Simulation summary

| Compound | System | Method | Remark | Result |
|---|---|---|---|---|
| amorphous Si3N4 with 4.3 NH2 and 4.3 NH per nm² | reaction [C2H4S2]H* + Ru(EtCp)2 → [C2H4S2]Ru(EtCp)* + EtCpH (Ru(EtCp)2 = bis(ethylcyclopentadienyl)ruthenium) at a full inhibitor layer of 1,2-ethanedithiol (bound by ethanedithiol + NH2* → C2H5S2* + NH3; 3.4 per nm²), less one molecule per cell,, 1.16 nm² cell | rev-vdW-DF2//r2SCAN+rVV10 | not checked against measurements; its edge-sharing tetrahedra may be unusually reactive; one patch of a glass that a learned potential made; the reference layer relaxed to a lower form; the slab has a lower form | reaction energy with the products still adsorbed, referenced to the separated reactants -0.28 eV; reaction energy including product desorption, relative to the separated reactants 1.73 eV |
| methyl-terminated amorphous SiO₂ with residual OH (2.8 Si-CH₃ and 1.4 OH per nm²), a model of SiOCH | reaction O-[C3H9Si]* + NiCp2 → O-Ni(C5H5)* + [C3H9Si]C5H5 (NiCp2 = bis(cyclopentadienyl)nickel) at a full inhibitor layer of (dimethylamino)trimethylsilane (bound by SiMe3(NMe2) + H* → SiC3H9* + C2H7N; 0.7 per nm²), 1.45 nm² supercell | rev-vdW-DF2//r2SCAN+rVV10 | not checked against measurements; one patch of a glass that a learned potential made; the slab may have a lower form | reaction energy with the products still adsorbed, referenced to the separated reactants 0.82 eV |
| clean W(110) | reaction Mo(MeCp)(CO)2(NO) → O* + C8H7MoNO2* (Mo(MeCp)(CO)2(NO) = dicarbonyl(methylcyclopentadienyl)(nitrosyl)molybdenum) at a full inhibitor layer of aniline (bound by aniline → C6H6N* + ½ H2; 2.7 per nm²), 1.48 nm² supercell | r2SCAN+rVV10 | not checked against measurements; a product has no bond to the surface, and might desorb | reaction energy with the products still adsorbed, referenced to the separated reactants -2.69 eV |
| amorphous HfO₂ with 6.7 OH/nm² | reaction O-H* + InCp → O-In* + CpH (InCp = (cyclopentadienyl)indium), 1.19 nm² supercell | rev-vdW-DF2//r2SCAN+rVV10 | not checked against measurements; one patch of a glass that a learned potential made | reaction energy with the products still adsorbed, referenced to the separated reactants -0.53 eV; reaction energy including product desorption, relative to the separated reactants -0.13 eV; E_des of the gaseous product 0.40 eV |